DFT results

Compound	Space group	System	Theory	Remark	Unstable stacking energy, atoms relaxed only perpendicular to the fault plane [mJ/m²]	Fraction of the full slip at which the generalized stacking fault energy peaks, relaxed only along the normal	Ideal shear strength (atoms relaxed only normal to the slip plane) [GPa]
HfC	Fm-3m, cubic	γ-line for a rigid shift of 1/2[1-10] on the (111) plane	r2SCAN	not checked against measurements	3639	0.5	34.70